First-principles data

## trigonal CdPb$_5$SeTe$_5$ [P3m1, No. 156], -2.4% isotropic strain within the (0001) plane
HSE06 results
cell length a: 4.408 angstrom
c: 22.61 angstrom
theoretical density: 8.143 g/cm3
average nearest-neighbor distance: 3.143 angstrom
shortest Pb–neighbor distance in the first coordination shell: 3.092 angstrom
largest Pb–ligand distance in the first coordination shell: 3.234 angstrom

## rhombohedral NiPt [R-3m, No. 166]
MS2 results
theoretical energy gap: 0.00 eV
expt.: Pt0.5Ni0.5 (alloy, disordered fcc, Fm-3m): band gap = 0 eV (a metal, no gap)